DFT results

r²SCAN+rVV10 predicts that I4/mmm XeF2(110) on F-43m GaN(110) has an interface separation energy of 1.33 J/m2, a shortest nearest-neighbour distance across the interface of 1.79 Å and an interface dipole of 0.421 eV.
r²SCAN+rVV10 gives I41/a CaMoO4(112) on Pnma YCuS2(100), fit 2 an interface separation energy of 0.818 J/m2, a shortest nearest-neighbour distance across the interface of 2.14 Å and an interface dipole of -0.595 eV.
r²SCAN+rVV10 with HSE06 band edges predicts that ZrS₃(001) [P2₁/m]/Al₂O₃(01-12) [R-3c] has a valence band offset (ZrS₃ relative to Al₂O₃) of 1.24 eV and a conduction band offset (ZrS₃ relative to Al₂O₃) of -4.99 eV.
r²SCAN+rVV10 with HSE06 band edges gives Rh(111) bonded to zircon-structured HfSiO₄(101) an n-SBH of 4.22 eV.
DD-r²SCANH with spin-orbit coupling gives La3GaO6 (Cmc21) a difference between the lowest direct and fundamental band gaps (E_dir − E_g) in DD-r2SCANH of 0.13 eV.
r²SCAN+rVV10 with HSE06 band edges predicts that I4/mmm Bi2O2Se(101) on I41/amd ZrSiO4(100) has a valence band offset (Bi₂O₂Se relative to ZrSiO₄) of 2.69 eV and a conduction band offset (Bi₂O₂Se relative to ZrSiO₄) of -2.85 eV.
r²SCAN+rVV10 with HSE06 band edges gives Fm-3m HgF2(100) on F-43m BN(100) a valence band offset (HgF₂ relative to BN) of -0.121 eV and a conduction band offset (HgF₂ relative to BN) of -3.43 eV.
r²SCAN+rVV10 gives the Y(0001)/monolayer GaSe junction (remark: the sheet didn't stay whole) an unrelaxed separation energy per unit area of 4.58 J/m2, an interfacial spacing of 1.88 Å, a WF of the contact of 3.24 eV and a vacuum level with the sheet relative to that without it of 2.28 eV.
r²SCAN+rVV10 gives a PdGe(011) [Pnma]/InSe(0001) [P6₃/mmc] junction a shortest nearest-neighbour distance across the interface of 2.78 Å and an interface dipole of 0.249 eV.
r²SCAN predicts that the amorphous ZrO₂–Ta₃Ti interface (remark: a learned potential made the glass) has a work function of the metal surface exposed by separating the interface of 3.75 eV and an unrelaxed interfacial separation energy per unit area of 4.04 J/m2.
r²SCAN predicts that Cu₂GaAlSe₄ (I-4) has a lattice mismatch strain on Ge(001) (best symmetry-preserving match) of 1.3 %, a minimum matching area on Ge(001) within 2% lattice mismatch of 32 Å², an in-plane strain for the best simple symmetry-conserving match to the germanium (001) substrate of 1.25 % and a misfit strain for the best simple lattice match to Ge(001) of 1.3 %.
r²SCAN+rVV10 with HSE06 band edges predicts that the WSSe/ZrSe₂ vdW heterojunction has a conduction band offset (WSSe relative to ZrSe₂) of 1.54 eV.